Simulation summary

Crystal	Space group	Case	Functional	Result
NbIr	No. 123	uniaxial [001] strain of -2%	SCAN	density of electronic states g(E) within roughly 0.2 eV on either side of the Fermi level 0.751 states/eV per atom; ⟨v_F⟩ 6.409 10⁵ m/s
ZrTiMoPd	No. 99	-	DFT-r2SCAN	density of electronic states g(E) within roughly 0.2 eV on either side of the Fermi level 0.629 states/eV per atom; ⟨v_F⟩ 3.701 10⁵ m/s
ScTi3Bi2P2	No. 156	-	HSE12s	density of electronic states g(E) within roughly 0.2 eV on either side of the Fermi level 0.488 states/eV per atom
TaMoCo4Al2	No. 123	-	WC	density of electronic states g(E) within roughly 0.2 eV on either side of the Fermi level 0.755 states/eV per atom; spin polarization near E_F -16.00 %; maximum site-projected spin moment 0.983 Bohr magnetons